DFT results

Task: estimate the TASK result for H interstitial near the amorphous HfO2/amorphous In2O3 interface (5.4 Å into the amorphous HfO2 from interface 2, bonded to 1 O at charge +1, bonded to 2 Hf at charge -1) (remark: one site in one model; a metastable level in HSE06; the same calculation in HSE06 missed its lab check).
Answer: (0/-1) charge transition level above the a-In2O3 VBM 0.86 eV